{"formula": "tetragonal Ca2Pd3", "sg": "P4/mbm", "case": "(1 0 0) surface plane, 10.5 Å film", "xc": "r2SCAN+rVV10+SOC", "workfunction [eV]": 3.1}
{"formula": "tetragonal WPt8", "sg": "I4/mmm", "xc": "LDA", "N(E) within ~0.4 eV of E_F [states/eV per atom]": 0.850}
{"formula": "tetragonal TaNbCo4Ga2", "sg": "P4/mmm", "xc": "GGA-PBEsol", "N(E) within ~0.4 eV of E_F [states/eV per atom]": 0.542, "degree of spin polarisation around E_F [%]": -0.64, "largest local magnetic moment (spin contribution) [μB]": 0.973, "magnetocrystalline anisotropy per atom (positive favours an easy axis over an easy plane) [meV per atom]": 0.016, "magnetocrystalline anisotropy energy per unit volume (positive values favor an easy axis) [MJ/m³]": 0.199, "m_L (most magnetic element) [μB]": 0.045}
{"formula": "rhombohedral K2FeRuO6", "sg": "R3m", "xc": "HSE06", "largest local magnetic moment (spin contribution) [μB]": 1.912}
{"formula": "B2 YIn", "case": "neutral C_i center, 32-atom cell", "xc": "r²SCAN", "N(E) within ~0.4 eV of E_F [states/eV per atom]": 0.505}
{"formula": "V2W3C2N3", "sg": "P3m1", "case": "Sb substituting for W (site 3 of 3), 1 in 12", "xc": "GGA-PBEsol", "N(E) within ~0.4 eV of E_F [states/eV per atom]": 0.301}
{"formula": "δ-WN", "sg": "P-6m2", "case": "Se_N center, 1 in 18", "xc": "MS1", "remark": "doubtful: it includes the strain energy of another functional's geometry", "substitution energy E_sub [eV]": 3.9}
{"formula": "monoclinic LiAuS2", "sg": "C2/m", "case": "(1 0 0) surface plane, 10.1 Å film", "xc": "BLYP", "IP [eV]": 5.7}
{"formula": "tetragonal Ti2MoGa2", "sg": "P4/mbm", "case": "(1 0 1) surface plane, 12.1 Å film", "xc": "r2SCAN+SOC", "calculated VBM–CBM gap [eV]": 0.0}
{"formula": "monoclinic In2Al5GaB2P10", "sg": "Cm", "xc": "GGA-PBEsol", "enthalpy of mixing ΔH_mix from the R3m end members InGa3BP5 and InAl3BP5 [meV per atom]": 0.430}
{"formula": "tetragonal NbAu4", "sg": "I4/mmm", "case": "(0 0 1) surface plane, 10.2 Å film", "xc": "HSE06", "calculated VBM–CBM gap [eV]": 0.0}
{"formula": "monoclinic Mg3Zn5O8", "sg": "Pm", "xc": "mBJ", "CBM effective mass [m_0]": 0.40}